Calculations on Hf<sub>2</sub>B<sub>2</sub>O<sub>7</sub> (space group Pnma) with r²SCAN yield a static ε<sub>r</sub> of 14.